Calculated properties

[PBEsol] Co4Ni (I4/m), (110) surface, 7.7 Å film: surface energy σ = 3.10 J/m^2
[PBEsol] CaPtGa2 (Cmcm), (001) surface, 10.4 Å film: surface energy σ = 1.21 J/m^2
[r2SCAN] Bi2RbCsS4 (100) (C2, no. 5), 19.6 Å film: surface energy σ = 0.22 J/m^2
[PBEsol+D3] In4GaAs5 (I-4), (100) surface, 9.5 Å film (remark: doubtful: it includes the strain energy of another functional's geometry): surface energy σ = 0.93 J/m^2
[SevenNet-l3i5 (machine-learned potential)] GaZn2Ti3 (110) (P4/mmm, no. 123), 4.0 Å film: surface energy σ = 1.34 J/m^2
[HISS] YPd2Si (P63/mmc), (10-10) surface, 7.3 Å film (remark: doubtful: it includes the strain energy of another functional's geometry): surface energy σ = 1.74 J/m^2
[SevenNet-l3i5 (machine-learned potential)] Sn2TaTi3 (10-10) (P-3m1, no. 164), 8.1 Å film: surface energy σ = 1.31 J/m^2
[LDA] Zn2NiSc3 (100) (Cmmm, no. 65), 11.6 Å film (remark: doubtful: it includes the strain energy of another functional's geometry): surface energy σ = 1.43 J/m^2
[r2SCAN] V7Ru (I4/mmm), (100) surface, 8.4 Å film: surface energy σ = 2.82 J/m^2
[HSE06] Al4Cu (10-11) (R-3m, no. 166), 7.3 Å film (remark: doubtful: it includes the strain energy of another functional's geometry): surface energy σ = 0.97 J/m^2
[TM] In2Ag13 (100) (P-1, no. 2), 9.9 Å film (remark: doubtful: it includes the strain energy of another functional's geometry): surface energy σ = 1.33 J/m^2
[r2SCAN] YCaS2 (11-20) (P63/mmc, no. 194), 5.8 Å film: surface energy σ = 1.07 J/m^2